Simulation summary

* MnCo₅Ga₄ (R-3m, No. 166): r²SCAN, from the Fermi surface mean intraband plasma frequency 3.45 eV
* olivine Er₂ZnS₄, P_{S} defect: r²SCAN, against HSE06's band edges (remark: 4f levels left out) depth of the deepest CTL from the closest band edge 1.32 eV, acceptor transition level of the dopant relative to the valence-band maximum 1.32 eV